According to PBEsol, La₃Al₄Ge₂ (C2/m, monoclinic) has a bulk elastic modulus of 74 GPa. According to TM, a v_Pt⁰ center in MgPt₂Al (I4/mmm, tetragonal) (calculated in a cell of 32 atoms) has an electronic DOS in a window of about ±0.4 eV centered on the Fermi energy of 0.296 states/eV per atom. According to r2SCAN, a (010) film of Ti5TaCo6 (about 12 Å thick ({110} on the underlying cubic axes), with Ni for the outermost Co) has an electronic DOS in a window of about ±0.2 eV centered on the Fermi energy of 0.713 states/eV per atom and a spin polarization near the Fermi level of 53.81 %. At the r2SCAN level, a v_O⁰ center in AgMnO₂ (C2/m, monoclinic) (calculated in a cell of 36 atoms) (remark: not the ground state) shows a total magnetization of the cell of 36 μ_B and a maximum atom-resolved spin moment of 3.530 μ_B. According to r2SCAN, a Li_Mg center in MgHfZn₂ (Fm3̄m, cubic) (on 1 of 8 sublattice sites) has an energy of substitution of -0.1 eV. According to r2SCAN, a neutral Zn vacancy in Mn2ZnC (P63/mmc) (32-atom cell) has an average displacement of first-nearest-neighbor atoms away from the defect site of -0.001 Å and a maximum host-atom displacement of 0.026 Å. According to r²SCAN+D4, a neutral N vacancy (site 1 of 2) in Al4N3P (Cmc21) (48-atom cell) has a total magnetization of the cell of 1 μ_B and a maximum atom-resolved spin moment of 0.058 μ_B. At the PBEsol+DMFT level, ErFe₂Si₂ (I4/mmm, tetragonal) shows a largest persistent d-electron local moment in the paramagnet of 0.408 μ_B, a largest equal-time local magnetic moment of any d shell of 1.719 μ_B and a quasiparticle mass renormalisation of 1.453. When undoped Ga2S3 (Cc) is measured, the band gap is 3.2 eV. According to HSE06, an In_Ga center (site 2 of 2) in hexagonal gallium sesquisulfide (on 1 of 12 sublattice sites) has a calculated widest DOS gap near the Fermi level E_F of 2.802 eV and a calculated electronic gap between occupied and empty levels of 2.802 eV. At the PET-OMat-S (machine-learned potential) level, a v_As⁰ center in Ti₅As₃ (P6₃/mcm, hexagonal) (32-site supercell, μ_Ti at the Ti-rich limit) shows a ΔE_f of 1.2 eV. At the HSE06 level, a LiF₂H(101̄0) slab (R3̄m, rhombohedral) (4.3 Å thick) shows a film thickness (nucleus to nucleus) of 3.653 Å and a shortest interatomic contact of 0.968 Å. At the r2SCAN level, a W_Nb center (site 2 of 2) in Hf₂Nb₃C₅ (C2/m, monoclinic) (on 1 of 9 sublattice sites) shows a lattice parameter a of 5.549 Å, a lattice constant b of 3.204 Å, a c of 13.21 Å, an average distance from the impurity site to the 6 nearest atoms of 2.226 Å and a volume change per atom of -0.625 %. At the TM level, TiAgZn6 (P4/mmm) shows an electronic DOS in a window of about ±0.4 eV centered on the Fermi energy of 0.372 states/eV per atom. At the r²SCAN+rVV10 level, a neutral Cu-on-Zr antisite in ZrCu4Zn (F-43m) (24-atom cell) shows an electronic DOS in a window of about ±0.4 eV centered on the Fermi energy of 0.431 states/eV per atom. According to PBEsol, a CoNi₄Al₅(100) slab (C2/m, monoclinic) (11.7 Å thick) has an electron work function of 4.4 eV. According to PBEsol, the (001) surface of Ba9Ga4 (I4/m) (8.4 Å film) has an electron work function of 2.5 eV.